First-principles data

At the r2SCAN+rVV10 level, BaSrMgSbP (Cmc21) (T/K = 600) shows a third-order force as a percentage of the second-order force for classical thermal displacements of 26, a 4ph percentage of the scattering rate of heat-carrying modes of 9 and a percentage contribution of tunneling to thermal conductivity of 8.
At the r2SCAN meta-GGA level, Cs3AgF7 (P4/mbm) (remark: has imaginary modes) shows a minimum phonon frequency (negative if imaginary) of -117 cm⁻¹.
According to r2SCAN and r2SCAN+rVV10, W3MoTe2Se6 (P-6m2) (remark: signs depend on the cell's orientation) has an electronic term of the EO tensor element r22 of -0.06 pm/V.
At the r2SCAN+U level, Ba2FeInO5 (Imma) shows a u_rms(Ba) along a at 298 K of 0.092 Å, an RMS atomic displacement (Ba, b axis, 298 K) of 0.082 Å, a √⟨u_c²⟩ of Ba at 298 K of 0.085 Å, a u_rms(Fe) along a at 298 K of 0.069 Å, an RMS atomic displacement (Fe, b axis, 298 K) of 0.067 Å and a √⟨u_c²⟩ of Fe at 298 K of 0.072 Å.
At the HSE06 hybrid DFT level, NbFeSb (F-43m) shows an ε_inf of 19.9, a real part of the refractive index of 4.46, a birefringence magnitude of 0.000, a normal-incidence reflectance below the band gap of 0.401 and an electronic polarisability of 10.7 Å³ per formula unit.
According to HSE06 + spin-orbit coupling, n-type conduction in Ca2ZnP2 (Cmc21) has a thermopower S with 1e+18 carriers/cm³ at 900 K of -571 μV/K, a thermopower S with 1e+19 carriers/cm³ at 900 K of -374 μV/K, a thermopower S with 1e+20 carriers/cm³ at 900 K of -195 μV/K and a thermopower S with 1e+21 carriers/cm³ at 900 K of -91 μV/K.
At the r2SCAN meta-GGA level, zinc blende gallium phosphide (F-43m) shows a root-mean-square displacement of Ga along one axis at 0 K of 0.041 Å and a root-mean-square displacement of P along one axis at 0 K of 0.046 Å.
According to HSE06 + spin-orbit coupling, p-type conduction in BaSrZrSnO6 (F-43m) has a thermopower S with 1e+18 carriers/cm³ at 600 K of 802 μV/K, a thermopower S with 1e+19 carriers/cm³ at 600 K of 604 μV/K, a thermopower S with 1e+20 carriers/cm³ at 600 K of 406 μV/K and a thermopower S with 1e+21 carriers/cm³ at 600 K of 210 μV/K.
According to r2SCAN meta-GGA, TmMoO4Cl (C2/m) (remark: without LO-TO splitting) has a highest-frequency Γ mode without LO–TO splitting of 973 cm⁻¹.
According to r2SCAN+rVV10 and r2SCAN, SbAsP2 (Cm) has a C11 of 47.1 GPa, a C12 of 15.7 GPa, a C13 of 8.2 GPa, a C22 of 132 GPa, a C23 of 37.3 GPa and a C33 of 34.7 GPa.
At the r2SCAN+rVV10 level, CsYbS2 (P63/mmc) (T/K = 600) shows a cutoff frequency for 50% of the phonon heat transport in 100 nm grains of 63 cm⁻¹ and a cutoff frequency for 90% of the phonon heat transport in 100 nm grains of 102 cm⁻¹.
According to r2SCAN+rVV10, C7H7ClCoN2O4 (C2/c) has a largest phonon frequency in the Brillouin zone of 3274 cm⁻¹, a maximum longitudinal phonon frequency at the Gamma point of 3274 cm⁻¹, a mean phonon frequency of 1004 cm⁻¹, a Debye temperature from the first moment of the phonon density of states of 1926 K, a width of the widest forbidden frequency range between phonon bands of 1340 cm⁻¹ and a zero-point vibrational energy (ZPVE) of 186.8 meV atom⁻¹.
According to r2SCAN + spin-orbit coupling, n-type conduction in Wadsley–Roth Nb12WO33 has a maximum power factor per unit relaxation time (PF/τ) at 300 K of 4.7 ×10¹⁰ W/(m K² s), a maximum power factor per unit relaxation time (PF/τ) at 600 K of 7.5 ×10¹⁰ W/(m K² s) and a maximum power factor per unit relaxation time (PF/τ) at 900 K of 11 ×10¹⁰ W/(m K² s).
According to r2SCAN + spin-orbit coupling, n-type conduction in Sr2MgSb2 (Cmc21) has a highest power factor normalised by the relaxation time at 300 K with a Seebeck coefficient of magnitude no less than 100 microvolts per K of 3.6 ×10¹⁰ W/(m K² s), a highest power factor normalised by the relaxation time at 600 K with a Seebeck coefficient of magnitude no less than 100 microvolts per K of 9.7 ×10¹⁰ W/(m K² s) and a highest power factor normalised by the relaxation time at 900 K with a Seebeck coefficient of magnitude no less than 100 microvolts per K of 20 ×10¹⁰ W/(m K² s).
According to r2SCAN + spin-orbit coupling, p-type conduction in Li4Sr3Ge2N6 (C2/m) has a maximum power factor per unit relaxation time (PF/τ) at 300 K of 13 ×10¹⁰ W/(m K² s), a maximum power factor per unit relaxation time (PF/τ) at 600 K of 27 ×10¹⁰ W/(m K² s) and a maximum power factor per unit relaxation time (PF/τ) at 900 K of 39 ×10¹⁰ W/(m K² s).
According to HSE06 + spin-orbit coupling, p-type conduction in Ca3Ir(CN)3 (P63/m) has a thermopower S with 1e+18 carriers/cm³ at 300 K of 761 μV/K, a thermopower S with 1e+19 carriers/cm³ at 300 K of 562 μV/K, a thermopower S with 1e+20 carriers/cm³ at 300 K of 364 μV/K and a thermopower S with 1e+21 carriers/cm³ at 300 K of 164 μV/K.